Calculated properties

Crystal; Symmetry; Case; Functional; Remark; Result
LiSr2AgO4; P4/mmm; neutral Ag-on-Li antisite defect (Ag_Li), 32-atom cell; r2SCAN; -; "mean radial displacement of the defect's first coordination shell (positive outward) 0.015 Å; maximum displacement of a host atom from its unrelaxed position 0.082 Å"
MoWSb3; Cm; -; PET-MAD-S 1.6 (machine-learned potential); -; formation energy 0.17 eV per atom
Sc6In2O; Fm-3m; (111) surface, 10.3 Å film; PBEsol; -; density of states within about 0.2 eV of the Fermi energy 1.292 states/eV per atom
ZrSn2S5Se; Cm; two-dimensional crystal, 2 layers; rVV10; -; hole effective mass (harmonic mean over directions) 0.293 m₀
Sc3NiZn2; P4/mmm; -; HSE06; -; density of states within about 0.2 eV of the Fermi energy 0.533 states/eV per atom
AgCu4AuSn2; Amm2; Mg dopant on an Ag site (Mg_Ag), 1 in 4; r2SCAN; -; density of states within about 0.4 eV of the Fermi energy 0.243 states/eV per atom
FePd2Au; P4/mmm; (110) surface plane, 7.8 Å film; HSE12s; -; work function Φ 4.75 eV
wurtzite ZnS; P63mc; Ta substituting for Zn, 1 in 18; PBEsol; -; substitution energy 3.48 eV
Y3PtAl3Ge2; P-62m; (10-10) surface plane, 6.0 Å film; HISS+SOC; -; work function Φ 3.29 eV
CaNi2SiAs; I4mm; -; PBEsol+DMFT; -; "highest long-lived on-site d-electron moment in the paramagnetic (PM) phase 0.075 μ_B; max. d-shell μ_inst 0.965 μ_B"
BeZnS2; Pmn21; (010) surface, 14.5 Å film; PBEsol; -; IP 6.00 eV
MgAgZn2; I-4m2; (100) surface plane, 6.1 Å film; HISS; doubtful: it includes the strain energy of another functional's geometry; surface energy per unit area 0.91 J/m^2
AuGaSe2; Pna21; (010) surface plane, 4.3 Å film; HSE06; -; CBM depth below vacuum 3.62 eV
CdSnS2; P63mc; -; PBEsol; -; formation energy -0.45 eV per atom
La6P5S; C2/m; -; r2SCAN; -; average volume per atom 27.5 A^3/atom
W2Ga2Al7; C2/m; -; PBEsol; -; average volume per atom 15.9 A^3/atom
MgCu6Zn6; P6/mmm; -; PET-MAD-S 1.6 (machine-learned potential); -; min. optical phonon freq. at Γ (imag. as negative) 38.69 cm^-1
La4NiGa3; Pmm2; neutral La vacancy (V_La) (17-fold site), 32-atom cell; PBEsol+DMFT; -; "highest long-lived on-site d-electron moment in the paramagnetic (PM) phase 0.056 μ_B; max. d-shell μ_inst 1.014 μ_B"
FeN4; P-1; (110) surface, 7.1 Å film; PBEsol; -; work function Φ 5.51 eV
RbNaCuP; P21/m; neutral Rb-on-Na antisite defect (Rb_Na), 32-atom cell; r2SCAN; -; "mean radial displacement of the defect's first coordination shell (positive outward) 0.053 Å; maximum displacement of a host atom from its unrelaxed position 0.263 Å"
YGaF6; Fm-3m; (001) surface plane, 4.1 Å film; HISS; -; IP 10.63 eV
BaZnSe2; P42/m; -; HSE06; -; calculated Eg (direct) 2.985 eV
Ba2SbTe5; I4mm; -; r2SCAN; -; density of states within about 0.4 eV of the Fermi energy 0.230 states/eV per atom
Cs2Ni3S4; Fmmm; (110) surface, 5.0 Å film; HSE06; doubtful: the cells may differ in a second way, such as a distortion that only some of them made, so their differences needn't come from the stated change; CBM depth below vacuum 1.90 eV
CaZnPH; P63mc; (11-20) surface plane, 9.9 Å film; r²SCAN+rVV10; -; surface energy per unit area 0.95 J/m^2
Nb3Pd2; I4/mmm; (101) surface plane, 8.3 Å film; r2SCAN; -; work function Φ 4.20 eV
Fe2P-type dicobalt phosphide; -; Au dopant on a Co site (Au_Co) (4-fold site), 1 in 18; optB88-vdW; doubtful: it includes the strain energy of another functional's geometry; substitution energy 2.15 eV
6R-TaSe2; R3m; Te substituting for Ta (site 2 of 2), 1 in 8; HISS; -; density of states within about 0.4 eV of the Fermi energy 0.353 states/eV per atom
YSc5InN7; R3m; -; r2SCAN; -; "unit-cell edge length a 3.247 Å; lattice parameter c 55.27 Å"
IrPdZnSn; I-4m2; -; LDA; -; calculated band gap 0.00 eV
MgZn2Te3; Cc; (010) surface plane, 6.6 Å film; HSE06; -; CBM depth below vacuum 3.14 eV
Sr2BiI; -; (11-20) slab, about 10 Å thick (on the ordered crystal's own axes), with Sb for the outermost Bi; TM; -; IP 3.67 eV